DFT results

SevenNet-0 (machine-learned potential) predicts that Ge3Sb2Se3Te3 (C2/m) has a volume per atom of 28.8 Å^3/atom.

PBEsol gives CdO (P42/mnm) a GH of 13.48 GPa, an E_VRH of 38.54 GPa, an elastic stiffness c11 of 92.48 GPa, an elastic stiffness c12 of 80.40 GPa, an elastic stiffness c13 of 97.39 GPa and an elastic stiffness c33 of 156.1 GPa.

GFN1-xTB (tight binding) gives W4S7Se (P3m1) (+1% biaxial strain in the (0001) plane) a volume per atom of 17.5 Å^3/atom.

r2SCAN predicts that cubic double perovskite Sr2CdWO6 (Fm-3m, #225) (at p = 2 GPa) (remark: doubtful) has a harmonic average of the effective mass of holes over crystal directions of 0.632 m_0.

CHGNet 0.3.0+D3(BJ) (machine-learned potential) gives GeSi2O6 (C2, #5) (ε_biax = -0.5% in the (001) plane) an E(ε) − E(0) of 0.099 meV/atom and a direction-averaged in-plane stress σip (positive for tension) of -0.237 GPa.

WC predicts that Ga3Te2S (P3m1) (P3m1 order with 33% unlike pairs) (remark: doubtful: a label or description may not fit the structure that was computed) has a near-Fermi-level density of states (DOS, window half-width ≈ 0.4 eV) of 0.409 states/eV per atom.

rSCAN gives TiHfCN (R3m, #160) a near-Fermi-level density of states (DOS, window half-width ≈ 0.2 eV) of 0.296 states/eV per atom and an average Fermi velocity of 6.668 10⁵ m/s.

PET-OMat-S (machine-learned potential) predicts that gallium phosphide (GaP) (P-6m2, #187) has an energy difference ΔE with respect to the zincblende phase of 550.1 meV/atom.